1. wurtzite aluminum nitride, Pd atom occupying an Al lattice site (Pd_Al), q = -3, defect density 1×10²⁰ cm⁻³, without phonon-carrier scattering, orientational average: PBEsol (partly with r²SCAN force constants) + T-matrix and Boltzmann transport (remark: the same calculation in r2SCAN missed its lab check on dopants that give free carriers; the defect's scattering is probably a little low; from a small supercell, whose images affect the defect strongly; rough, as an atom is too loosely held to be harmonic) lattice thermal conductivity at 200 K 123 W/(m K), lattice thermal conductivity at 400 K 81.7 W/(m K), lattice thermal conductivity at 600 K 62.3 W/(m K)